PtF₆* → PtF₅* + F* on Si-terminated PtSi(011) (b < a < c) with 5.7 Cl nm⁻² preadsorbed, in-plane cell area 1.58 nm² | rev-vdW-DF2 (remark: this method missed its lab check on clean surfaces' barriers; the surface itself rearranges; the layer rearranges into a higher form than its reference, and a lower one may exist; any barrier to entering the layer is left out; no saddle, as the path falls straight to the products; further bonds break past the saddle) | energy of the proposed path's top relative to the gas-phase reactant: -4.21 eV